Simulation summary

crystal	space group	functional	remark	mean electron effective mass [electron masses]
SrHfP2O8	P-3m1, no. 164	r²SCAN	-	0.72
LiTiPdAl	F-43m	BEEF-vdW	-	1.82
V4I3Br5	Cm, no. 8	r2SCAN+rVV10	not the ground state; doubtful	2.55
SrTe3	P4/mbm, no. 127	GGA-PBEsol	-	0.15
YSeF	P-6m2, no. 187	GGA-PBEsol	-	0.27
Zn7S6Te	Imm2, no. 44	r2SCAN+D3(BJ)-ATM	-	0.18
Li2HgSiTe4	I-42m, no. 121	GGA-PBEsol	doubtful	0.12
Ga2AlP2Sb	I-4m2, no. 119	TM	-	0.14
Mg2HgZnTeSe3	Pmm2, no. 25	r²SCAN	-	0.15
Pb2Sb2O7	C2/m	r²SCAN	doubtful	0.54
Ba3PbTa2O9	P-3m1, no. 164	r²SCAN	-	1.53
MgSc2SnN4	I-42m, no. 121	r²SCAN	-	0.35
MgLa2SiO6	R-3, no. 148	r2SCAN+D3(BJ)	-	0.83
LaAuOS	Cmme, no. 67	HSE	doubtful	0.34
NbRuAs	F-43m, no. 216	r²SCAN	-	0.30
Sc5BN6	P2/m, no. 10	r²SCAN	-	0.24
Mg3Ga2O6	R3m	r²SCAN	-	0.31
Mg2Hg4Se3S3	P1, no. 1	r²SCAN	-	0.11
B2NP	Pmn2_1, no. 31	r²SCAN	-	0.61
BeZnTe2	Cm, no. 8	GLLB-SC	-	0.43
Ca4AsPO	I4mm, no. 107	GGA-PBEsol	-	0.27
BaCu2SiSe2Te2	C2, no. 5	r²SCAN	-	0.49
In3Ga3Se2STe3	P1, no. 1	r2SCAN+D3(BJ)	-	0.23
Li2SnPbBr6	Pm, no. 6	GAM	-	0.57